Simulation summary

| Formula | Space group | System | Functional | d(Pd–Si) for the 4 closest Si atoms [Å] | Palladium–silicon separation for the 5th to 10th closest neighbouring silicon atoms [Å] |
|---|---|---|---|---|---|
| diamond cubic silicon | Fd-3m, cubic | interstitial Pd atom, neutral charge state | r²SCAN | 2.46 | 2.74 |